Simulation summary

| Formula | Space group | Case | Theory | Remark | Result |
|---|---|---|---|---|---|
| interstitial Ru in amorphous SrTiO₃ | - | charge state +4, ground-state site in each structural model, averaged over models | r²SCAN | a learned potential made the glass | Bader charge of Ru 1.82 e; net spin moment 2 μB |
| clean Cu(111) | - | Ru atom (bonded to 5 C, and to 2 Cu of the surface) of intact adsorbed tricarbonyl(1,3-cyclohexadiene)ruthenium, θ = 1.14 nm⁻² | r2SCAN on r2SCAN+rVV10 geometries | partly dissociated, with a bond stretched by over 18%; at best metastable, as a reacted form is lower | Bader charge of Ru (ground state) 0.47 e; Bader charge of Ru (with the core hole, counting its charge) 0.14 e; adsorbate's gain of Bader electrons with the core hole (which overstates the charge transfer) 0.93 |
| iridium monosilicide | Pnma | ruthenium replacing iridium | r²SCAN | - | Bader charge of Ru -0.57 e; magnetic moment of Ru 0 μB; relaxation volume -0.9 Å³; shortest Ru-Si distance 2.42 Å; shortest Ru-Ir distance 2.84 Å |
| 1 ML H(fcc)/Ru(0001) | - | surface Ru atom (bonded to 3 H and 9 Ru, and to Al of the adsorbate; 0.1 Å above the adsorbate-free surface's top heavy atom) beside intact adsorbed AlMeCl2, θ = 0.99 nm⁻² | r2SCAN on r2SCAN+rVV10 geometries | - | Bader charge of Ru (ground state) 0.00 e; Bader charge of Ru (with the core hole, counting its charge) -0.29 e |
| Ta₄N₅ | I4/m | Ruᵢ migration | r²SCAN | - | Bader charge of Ru (at the transition state) 0.15 e; magnetic moment of Ru (at the transition state) 0 μB; relaxation volume (at the transition state) 17.0 Å³; shortest Ru-N distance (at the transition state) 1.92 Å |
| amorphous HfO₂ with 6.7 F atoms/nm² | - | Ru atom (bonded to 10 C, and to Hf of the surface) of intact adsorbed RuCp2, θ = 0.84 nm⁻² | r2SCAN on r2SCAN+rVV10 geometries | one small patch, and a learned potential made the glass; the surface is metastable, as it has a lower form | Bader charge of Ru (ground state) 0.58 e; Bader charge of Ru (with the core hole, counting its charge) 0.37 e; adsorbate's gain of Bader electrons with the core hole (which overstates the charge transfer) 0.11 |